Computed values

We ran r2SCAN+U on LaNiO$_4$ in P$\bar{1}$, no. 2 and found that its mean linear thermal expansion at 300 K in the full quasi-harmonic approximation by r2SCAN+U is 7.9 10⁻⁶/K and its share of the positive part of the expansion at 300 K that modes with a negative Grüneisen parameter cancel, by r2SCAN+U is 5 %. We ran r2SCAN+U on kusachiite (CuBi$_2$O$_4$) and found that its mean linear thermal expansion at 300 K in the full quasi-harmonic approximation by r2SCAN+U is 8.8 10⁻⁶/K and its share of the positive part of the expansion at 300 K that modes with a negative Grüneisen parameter cancel, by r2SCAN+U is 0.00 %.